Computed values

Calculations on B in Si(001) under +3% strain exposed to As at Δμ_As = −0.03 eV with VASP (PBE) yield a surface energy (E$_{surf}$) of 0.449 J/m^2, a potential for clearing of -0.829 eV, a mean surface stress τ of 1.67 N/m, a chemical-potential margin to the nearest phase boundary of 0.73 eV and a segregation energy E$_{seg}$ of 0.258 eV.